r2SCAN+rVV10 gives one Ar atom in GeSe in the amorphous state (most stable site in a single supercell, center 3.42 Å from the nearest unperturbed host atom, shortest guest–host distance d(Ar–Se) = 3.55 Å, static) (remark: a learned potential made the glass) a harmonic wavenumber of the guest with the glass held still (highest mode) of 80 cm-1, a harmonic wavenumber of the guest with the glass held still (2nd highest mode) of 70 cm-1 and a harmonic wavenumber of the guest with the glass held still (3rd highest mode) of 60 cm-1.
r2SCAN+rVV10 predicts that one triplet O2 molecule in amorphous HfO2 (at one cell's lowest site, centred 2.48 Å from the nearest atom of the undisturbed glass, closest contact O to Hf 2.45 Å, at rest) (remark: a learned potential made the glass; the search can miss sites where the gas takes an electron or reacts) has a harmonic wavenumber of the guest with the glass held still (highest mode) of 1550 cm-1, a harmonic wavenumber of the guest with the glass held still (2nd highest mode) of 280 cm-1, a harmonic wavenumber of the guest with the glass held still (3rd highest mode) of 240 cm-1, a harmonic wavenumber of the guest with the glass held still (4th highest mode) of 170 cm-1, a harmonic wavenumber of the guest with the glass held still (5th highest mode) of 160 cm-1 and a harmonic wavenumber of the guest with the glass held still (6th highest mode) of 130 cm-1.
r2SCAN+rVV10 gives one NH3 molecule in TiSi2O6 in the amorphous state (most stable site in a single supercell, center 2.28 Å from the nearest unperturbed host atom, shortest guest–host distance d(N–Si) = 1.95 Å, static) (remark: a learned potential made the glass) a harmonic wavenumber of the guest with the glass held still (7th highest mode) of 830 cm-1, a harmonic wavenumber of the guest with the glass held still (8th highest mode) of 820 cm-1, a harmonic wavenumber of the guest with the glass held still (9th highest mode) of 430 cm-1, a harmonic wavenumber of the guest with the glass held still (10th highest mode) of 330 cm-1, a harmonic wavenumber of the guest with the glass held still (11th highest mode) of 250 cm-1 and a harmonic wavenumber of the guest with the glass held still (12th highest mode) of 220 cm-1.
r2SCAN+rVV10 predicts that one CH4 molecule in amorphous As2Se3 (at one cell's bottleneck, centred 2.14 Å from the nearest atom of the undisturbed glass, closest contact H to As 2.55 Å, at the transition state) (remark: a learned potential made the glass; one of the path's saddles is unconfirmed, so the barrier may be too low; a lower path may be missing) has a harmonic wavenumber of the guest with the glass held still (7th highest mode) of 1310 cm-1, a harmonic wavenumber of the guest with the glass held still (8th highest mode) of 1300 cm-1, a harmonic wavenumber of the guest with the glass held still (9th highest mode) of 1280 cm-1, a harmonic wavenumber of the guest with the glass held still (10th highest mode) of 460 cm-1, a harmonic wavenumber of the guest with the glass held still (11th highest mode) of 310 cm-1 and a harmonic wavenumber of the guest with the glass held still (12th highest mode) of 250 cm-1.
r2SCAN+rVV10 gives one H2 molecule in La2Si2O7 in the amorphous state (most stable site in a single supercell, center 2.39 Å from the nearest unperturbed host atom, shortest guest–host distance d(H–O) = 2.21 Å, static) (remark: a learned potential made the glass) a harmonic wavenumber of the guest with the glass held still (highest mode) of 4310 cm-1, a harmonic wavenumber of the guest with the glass held still (2nd highest mode) of 590 cm-1, a harmonic wavenumber of the guest with the glass held still (3rd highest mode) of 550 cm-1, a harmonic wavenumber of the guest with the glass held still (4th highest mode) of 420 cm-1, a harmonic wavenumber of the guest with the glass held still (5th highest mode) of 400 cm-1 and a harmonic wavenumber of the guest with the glass held still (6th highest mode) of 260 cm-1.
r2SCAN+rVV10 predicts that one NO molecule in porous organosilicate glass (SiCOH) with a CH3:Si ratio of 2:3 (Si27C18O45H54 model) (most stable site in a single supercell, center 2.9 Å from the nearest unperturbed host atom, shortest guest–host distance d(O–H) = 2.90 Å, static) (remark: the glass is a bond-switching model; the search can miss sites where the gas takes an electron or reacts) has a harmonic wavenumber of the guest with the glass held still (highest mode) of 1980 cm-1, a harmonic wavenumber of the guest with the glass held still (2nd highest mode) of 110 cm-1, a harmonic wavenumber of the guest with the glass held still (3rd highest mode) of 70 cm-1, a harmonic wavenumber of the guest with the glass held still (4th highest mode) of 60 cm-1 and a harmonic wavenumber of the guest with the glass held still (5th highest mode) of 30 cm-1.
r2SCAN+rVV10 predicts that one triplet O2 molecule in amorphous GeO2 (at one cell's bottleneck, in a ring of 8 Ge and 8 O atoms, centred 2.1 Å from the nearest atom of the undisturbed glass, closest contact O to O 2.54 Å, at the transition state) (remark: a learned potential made the glass; the search can miss sites where the gas takes an electron or reacts) has a harmonic wavenumber of the guest with the glass held still (highest mode) of 1640 cm-1, a harmonic wavenumber of the guest with the glass held still (2nd highest mode) of 240 cm-1, a harmonic wavenumber of the guest with the glass held still (3rd highest mode) of 210 cm-1, a harmonic wavenumber of the guest with the glass held still (4th highest mode) of 190 cm-1 and a harmonic wavenumber of the guest with the glass held still (5th highest mode) of 130 cm-1.
r2SCAN+rVV10 predicts that one Ar atom in HfAl2O5 in the amorphous state (at one cell's bottleneck, in a ring of 4 Al, 1 Hf and 5 O atoms, centred 1.89 Å from the nearest atom of the undisturbed glass, closest contact Ar to Al 2.35 Å, at the transition state) (remark: a learned potential made the glass; bonds of the glass change; one of the path's saddles is unconfirmed, so the barrier may be too low) has a harmonic wavenumber of the guest with the glass held still (highest mode) of 350 cm-1 and a harmonic wavenumber of the guest with the glass held still (2nd highest mode) of 270 cm-1.